Computed values

- ordered In0.25Ga0.75P0.75Sb0.25 (space group P3m1): PBEsol K0 67 GPa
- Pt3Pd3Hf2 (space group Fmmm): PET-OMAD-S (machine-learned potential) K0 205 GPa
- ordered Sb0.5As0.5Bi3 (space group R3m): PET-OMAD-S (machine-learned potential) K0 35 GPa
- In6N3S2O (space group C2/m): SevenNet-l3i5 (machine-learned potential) (remark: doubtful: the cell is unstable against strain in DFT) K0 92 GPa